First-principles data

With evGW0@r2SCAN, we obtain for a (010)-oriented ZnInNO surface [Pmc2$_{1}$] (t$_{film}$ = 5.8 Å) (remark: doubtful: the cells may differ in a second way, such as a distortion that only some of them made, so their differences needn't come from the stated change) a calculated E$_{g}$ (direct) of 2.718 eV.
With r²SCAN, we obtain for Y$_{4}$As$_{3}$Sb [Cmmm] a D(E) averaged from about 0.4 eV below to about 0.4 eV above E$_{F}$ of 0.101 states/eV per atom.
With GGA-PBEsol, we obtain for Cs$_{2}$AgCuO$_{4}$ [Amm2] a calculated largest eigenvalue gap in the neighborhood of the Fermi level of 1.003 eV and a calculated HOMO-LUMO energy gap ΔE$_{HL}$ of 1.003 eV.
With MACE-MPA-0 (machine-learned potential), we obtain for the Ga$_\text{Hg}$ defect in CsRbCdHgSb$_{2}$ [P3m1] (site fraction 1/4) a substitution energy E$_{sub}$ of 0.31 eV.
Calculations on Ba2Mg3Zn [R-3m] with OFR2 yield a D(E) averaged from about 0.4 eV below to about 0.4 eV above E$_{F}$ of 0.918 states/eV per atom.
Calculations on a (10-10)-oriented IrAlF$_{6}$ surface [R-3] (t$_{film}$ = 7.1 Å) with DFT-LDA yield a valence band maximum below the vacuum level of 7.05 eV.
Calculations on MgZr$_{3}$Ir$_{2}$NiAl$_{2}$ [Amm2] with GGA-PBEsol yield a mean atomic volume of 16.9 Å3/atom.
With r²SCAN, we obtain for the (110) surface of Pd8Zn2Sb [C2/m] (11.6 Å film) a work function Φ of 4.55 eV.